Simulation summary

Pb₃Se₂S [Cmcm] by GGA-PBEsol -> isotropic shear modulus μ (Hill approximation) 23.85 GPa, aggregate Young's modulus Y (VRH) 62.27 GPa, ω_max(Γ) of the simulation cell 184.4 cm-1, E_mix (ref. PbS and PbSe, both P63/mmc) 4.912 meV/atom, ν_VRH 0.306, polycrystalline longitudinal elastic wave velocity v_l 3.249 km s⁻¹
SnWMoS6 [Cm], sheet, 1 layer by mBEEF (remark: doubtful: it includes the strain energy of another functional's geometry) -> ΔH_f -0.44 eV atom⁻¹
Pt₂Cu₃Al₂ [R3m], (112̄0) facet, slab thickness = 4.1 Å by EAM (force field) -> surface formation energy 2.05 J m-2
ordered Sn₀.₆Si₀.₄ [Cm] by GGA-PBEsol -> density of states N(E) averaged over approximately E_F ± 0.4 eV 0.099 states/eV per atom
SnPb₃O₈ [Pm] by GGA-PBEsol -> density of states N(E) averaged over approximately E_F ± 0.4 eV 0.493 states/eV per atom, E_mix (ref. PbO₂ and SnO₂, both Pnma) 9.301 meV/atom
Pt₂CuIn [P4/mmm] by r²SCAN -> K_0 191 GPa
Ca2ZnCdAs2 [P2/m] by PBEsol+D3 (remark: doubtful: it includes the strain energy of another functional's geometry) -> ΔH_f -0.73 eV atom⁻¹
VGe₂ [P6₂22], (112̄0) facet, slab thickness = 6.3 Å by MACE-MPA-0 (machine-learned potential) -> surface formation energy 1.26 J m-2
Y₅Te [P4/mmm], (110) facet, slab thickness = 10.7 Å by DFT-LDA -> density of states N(E) averaged over approximately E_F ± 0.2 eV 1.396 states/eV per atom
Ba3Sc2O7 [I4/mmm], neutral Li interstitial, 60-atom cell, from the pure elements by AM05 (remark: doubtful: it includes the strain energy of another functional's geometry) -> defect formation energy -2.02 eV
TaRh₃ [R3̄m] by DFT-LDA -> density of states N(E) averaged over approximately E_F ± 0.4 eV 0.581 states/eV per atom
YBi₃C₆N₁₂ [R3] by GGA-PBEsol -> E_mix (ref. Y₂C₃N₆ and Bi₂C₃N₆, both R3̄c) -0.748 meV/atom
ZrIn₃, (100) slab, thickness of about 11 Å, with substitution of the outermost In by Mg by HSE -> calculated electronic band gap 0.00 eV
KCuSe [P6₃/mmc], (112̄0) facet, slab thickness = 4.1 Å by GGA-PBEsol -> EA 1.87 eV
CsCl-type RhIn [Pm-3m], Si substituting for Rh, 1 in 16 by GGA-PBEsol -> substitutional energy 2.41 eV
RbNaSe [P4/nmm], (100) facet, slab thickness = 7.2 Å by GGA-PBEsol -> calculated electronic band gap 1.53 eV